Simulation summary

UCoP2 (space group P4/nmm), (100) surface, 3.6 Å film by PBEsol+SOC -> density of states N(E) averaged over approximately EF ± 0.2 eV 1.834 states/eV per atom, maximum spin magnetic moment on a single atom 1.329 Bohr magnetons, maximum on-site orbital magnetic moment (absolute value) 1.241 Bohr magnetons
(110) tetragonal AuZr3 surface (space group P4/mmm), 11.3 Å slab by hybrid DFT (HSE06) -> density of states N(E) averaged over approximately EF ± 0.2 eV 0.857 states/eV per atom
(110) tetragonal MgSr4Ba5 surface (space group P4/mmm), 9.2 Å slab by DFT (PBEsol) (remark: doubtful) -> density of states N(E) averaged over approximately EF ± 0.2 eV 1.541 states/eV per atom
Hf4RuRh3 (space group I4/mmm) by DFT (r2SCAN) -> density of states N(E) averaged over approximately EF ± 0.2 eV 0.752 states/eV per atom
rhombohedral Cr3N2 (space group R-3c) by OFR2 -> density of states N(E) averaged over approximately EF ± 0.2 eV 0.981 states/eV per atom
(10-11) rhombohedral ZnCu6 surface (space group R-3), 4.2 Å slab by DFT (r2SCAN) -> density of states N(E) averaged over approximately EF ± 0.2 eV 0.316 states/eV per atom
(11-20) hexagonal AuHf4GeN2 surface (space group P-6m2), 4.8 Å slab by DFT-LDA -> density of states N(E) averaged over approximately EF ± 0.2 eV 0.648 states/eV per atom
(110) tetragonal La3Ba surface (space group P4/mmm), 13.1 Å slab by HISS -> density of states N(E) averaged over approximately EF ± 0.2 eV 1.478 states/eV per atom